DFT results

With r2SCAN+U, we obtain for GaMo7Si15PO48 in P1 a crystal density of 3.83 g/cm³. With r2SCAN, we obtain for Rb2In3Re5O20 in C2 a crystal density of 5.39 g/cm³, a decomposition energy (negative if stable) of 116 meV/atom and an atomisation energy per atom of 5.21 eV atom⁻¹. Calculations on RuTeSe in R-3 (no spin) with r2SCAN+rVV10 yield a crystal density of 8.55 g/cm³ and an atomisation energy per atom of 4.38 eV atom⁻¹. With r2SCAN+rVV10, we obtain for BaCHF2 in P-3 a crystal density of 4.37 g/cm³, a decomposition energy (negative if stable) of 27 meV/atom and an atomisation energy per atom of 5.38 eV atom⁻¹. With r2SCAN, we obtain for Ta3B2C2 in P63/mmc a crystal density of 13.63 g/cm³, a decomposition energy (negative if stable) of 34 meV/atom, an atomisation energy per atom of 8.04 eV atom⁻¹ and a total DOS at the Fermi energy of 0.42 per eV per atom. Calculations on beta-RbNdMo2O8 with r2SCAN+rVV10 yield a crystal density of 4.63 g/cm³ and a decomposition energy (negative if stable) of 10 meV/atom. Calculations on AgAs2O6 in C2/m with r2SCAN yield a crystal density of 5.92 g/cm³, a decomposition energy (negative if stable) of -25 meV/atom and an atomisation energy per atom of 3.90 eV atom⁻¹. In the lab, TiSe2 (P-3m1) shows a density of 5.26 g/cm³ (hexagonal) and a cohesive energy of 4.49 eV per atom (heats of formation). With r2SCAN+rVV10, we obtain for 1T-titanium diselenide in P-3m1 a crystal density of 5.17 g/cm³, a decomposition energy (negative if stable) of -41 meV/atom, an atomisation energy per atom of 4.74 eV atom⁻¹ and a total DOS at the Fermi energy of 0.18 per eV per atom. Calculations on RbCuHfSeS2 in Cmcm with r2SCAN yield a crystal density of 5.48 g/cm³, a decomposition energy (negative if stable) of 14 meV/atom and an atomisation energy per atom of 4.65 eV atom⁻¹. With r2SCAN, we obtain for Cu2InAlSeS3 in P1 a crystal density of 4.50 g/cm³, a decomposition energy (negative if stable) of 26 meV/atom and an atomisation energy per atom of 3.90 eV atom⁻¹. With r2SCAN, we obtain for Ba2FeO4 in I4/mmm a crystal density of 6.28 g/cm³, a decomposition energy (negative if stable) of 15 meV/atom, an atomisation energy per atom of 5.31 eV atom⁻¹ and a total DOS at the Fermi energy of 0.11 per eV per atom. Calculations on Ba3O2(O2) in P4/nmm with r2SCAN yield a crystal density of 5.81 g/cm³, a decomposition energy (negative if stable) of 16 meV/atom and an atomisation energy per atom of 4.95 eV atom⁻¹.